Simulation summary

1. Y4NBr3Cl2 [C2/m, no. 12]: r2SCAN+rVV10 Y 4d projected DOS at the Fermi level (states/eV per Y atom) 0.15, N 2p projected DOS at the Fermi level (states/eV per N atom) 0.008, Br 4p projected DOS at the Fermi level (states/eV per Br atom) 0.008, Cl 3p projected DOS at the Fermi level (states/eV per Cl atom) 0.005